[r2SCAN on HSE06 geometries] wurtzite aluminum nitride, magnesium substituting for aluminum next to yttrium substituting for aluminum, charge +1, spin 1, about C1 symmetry, nucleus: Al with 4 N at 1.86 to 1.94 Å, 4.69 Å from the atom with the most spin: ²⁷Al quadrupolar coupling constant = 8.32 MHz, net spin within the atom's Voronoi cell = -0.001 electrons
[PBEsol on HSE06 geometries] corundum (alumina), carbon substituting for aluminum next to zinc substituting for aluminum, charge -1, spin 1/2, about C1 symmetry, nucleus: Al with 6 O at 1.75 to 2.06 Å, 3.1 Å from the atom with the most spin: ²⁷Al quadrupolar coupling constant = -7.67 MHz, net spin within the atom's Voronoi cell = 0.011 electrons